| compound | symmetry | system | method | result |
|---|---|---|---|---|
| orthorhombic HgCd2S3 | No. 44 | -0.75% equibiaxial strain in (001) | GGA-PBEsol | longest Cd–neighbour distance in the first coordination sphere 2.520 Å; lattice strain perpendicular to the (001) planes 1.115 % |
| monoclinic Cd2TeSe | No. 8 | uniaxially strained by -3% along [010] | r2SCAN meta-GGA | longest Cd–neighbour distance in the first coordination sphere 2.829 Å; strain averaged over the two transverse directions 1.032 % |